At the harmonic transition-state theory on rev-vdW-DF2 level, MoOCl4(ads) → MoOCl3(ads) + Cl(ads) on tetragonal MoSi2(110) (Mo/Si termination) (remark: this method missed its lab check on barriers; it probably has a faster way to split) shows a lg(k_fwd/s⁻¹) at 200 °C of 11.0, a lg(k_fwd/s⁻¹) at 300 °C of 11.2, a lg(k_fwd/s⁻¹) at 400 °C of 11.4, a lg(k_rev/s⁻¹) at 300 °C, site-normalised, unit coverages of 4.4 and a log10 of the reactive sticking probability at 300 °C of 0.0.

According to harmonic transition-state theory on RPBE//rev-vdW-DF2, the elementary step AlHCl2* → AlHCl* + Cl* on the Al-terminated (110) surface of γ-TiAl has a lg(k_fwd/s⁻¹) at 200 °C of 9.0, a lg(k_fwd/s⁻¹) at 300 °C of 9.7, a lg(k_fwd/s⁻¹) at 400 °C of 10.1, a lg(k_rev/s⁻¹) at 300 °C, site-normalised, unit coverages of 11.3 and a log10 of the reactive sticking probability at 300 °C of 0.0.

At the harmonic transition-state theory on rev-vdW-DF2 level, cleavage of hydrogen from surface-bound CH2CHCHCH2, with CH2CHCHCH and H both staying adsorbed, on θ-CuAl2(001) terminated by aluminum (remark: this method missed its lab check on barriers) shows a lg(k_fwd/s⁻¹) at 200 °C of -3.0, a lg(k_fwd/s⁻¹) at 300 °C of -0.1, a lg(k_fwd/s⁻¹) at 400 °C of 1.9, a lg(k_rev/s⁻¹) at 300 °C, site-normalised, unit coverages of 2.5 and a log10 of the reactive sticking probability at 300 °C of -3.0.

According to harmonic transition-state theory on RPBE//rev-vdW-DF2, Al(CH2CHCH2)(C2H5)* dissociation into Al(CH2CHCH2)* and C2H5* on the Al/Ni-terminated NiAl(110) surface has a lg(k_fwd/s⁻¹) at 200 °C of 4.3, a lg(k_fwd/s⁻¹) at 300 °C of 5.9, a lg(k_fwd/s⁻¹) at 400 °C of 7.0 and a lg(k_rev/s⁻¹) at 300 °C, site-normalised, unit coverages of 8.6.